DFT results

Formula  Space group  System  Method  Remark  Result
Fr₃MnO₄  Imm2, no. 44  N atom occupying an O lattice site (N_{O}) (6-fold site), 1 in every 16 substituted  r2SCAN+rVV10  -  net spin magnetic moment per cell 7 μ_B; highest spin moment of any atom 1.555 μ_B
CdAt₂  R-3m, no. 166  neutral missing Cd atom (V_{Cd}) (site 1 of 2), 24-atom host supercell  r2SCAN+D3(BJ)  -  net spin magnetic moment per cell 2 μ_B; highest spin moment of any atom 0.231 μ_B
Fr₂AgAuCl₆  I4/mmm, no. 139  neutral Ag self-interstitial (Agᵢ), 30-atom host supercell  DFT (PBEsol)  doubtful: the moment doesn't fit the electron count, so bands are partly filled on this k-mesh  net spin magnetic moment per cell 0.539 μ_B; highest spin moment of any atom 0.088 μ_B
Al₇P₅As₂  R3m, no. 160  neutral Al self-interstitial (Alᵢ), 56-atom host supercell  DFT (PBEsol)  doubtful: the moment doesn't fit the electron count, so bands are partly filled on this k-mesh  net spin magnetic moment per cell 0.567 μ_B; highest spin moment of any atom 0.022 μ_B
Ti₂VO₆  P4₂/mnm, no. 136  neutral missing vanadium atom (Va_{V}), 36-atom host supercell  DFT (PBEsol)  doubtful  net spin magnetic moment per cell 0.000 μ_B; highest spin moment of any atom 0.000 μ_B
Fr₂ScInCl₆  Fm-3m, no. 225  neutral missing Cl atom (V_{Cl}), 30-atom host supercell  SCAN+rVV10  -  net spin magnetic moment per cell 1.003 μ_B; highest spin moment of any atom 0.233 μ_B
InGa₄Te₇  Pmn2₁, no. 31  Cd atom occupying a Ga lattice site (Cd_{Ga}) (site 2 of 2), 1 in every 8 substituted  r2SCAN+rVV10  -  net spin magnetic moment per cell 1 μ_B; highest spin moment of any atom 0.224 μ_B
K₃Cd₃OCl₈  P1, no. 1  pair in the far arrangement  DFT-LDA  -  net spin magnetic moment per cell 1.998 μ_B; highest spin moment of any atom 0.616 μ_B
Ba₂Nb₂O₇  P2₁, no. 4  Sc atom occupying a Ba lattice site (Sc_{Ba}) (12-fold site), 1 in every 8 substituted  RS-DDH  doubtful  net spin magnetic moment per cell 0.000 μ_B; highest spin moment of any atom 0.000 μ_B
SrPb2O2Cl2  C2/m  neutral Sr vacancy, 28-atom cell  DFT-LDA  -  net spin magnetic moment per cell 2 μ_B; highest spin moment of any atom 0.198 μ_B
Al₇P₃As₃Sb  Imm2, no. 44  neutral missing As atom (V_{As}) (site 3 of 3), 28-atom host supercell  DFT (r2SCAN)  doubtful  net spin magnetic moment per cell 0.500 μ_B; highest spin moment of any atom 0.066 μ_B
trirutile Ta₂VO₆  -  Au atom occupying a Ta lattice site (Au_{Ta}), 1 in every 8 substituted  MS1  not the ground state  net spin magnetic moment per cell 8 μ_B; highest spin moment of any atom 1.871 μ_B
chalcopyrite copper thiogallate  I-42d, no. 122  Bi atom occupying a S lattice site (Bi_{S}), 1 in every 16 substituted  TASK  -  net spin magnetic moment per cell 1 μ_B; highest spin moment of any atom 0.219 μ_B
Pb₃TiO₅  P2₁, no. 4  Ag atom occupying a Pb lattice site (Ag_{Pb}) (site 2 of 3), x_Ag = 16.7%  rMS-RPBEl  -  net spin magnetic moment per cell 0.999 μ_B; highest spin moment of any atom 0.421 μ_B
NbAu2  P6/mmm  V substituting for Nb, 1 in 9  DFT (r2SCAN)  doubtful  net spin magnetic moment per cell 1.506 μ_B
Ca₂B₂SiO₇  P-42₁m, no. 113  Y atom occupying a Ca lattice site (Y_{Ca}), 1 in every 8 substituted  HLE17  -  net spin magnetic moment per cell 0.994 μ_B; highest spin moment of any atom 0.582 μ_B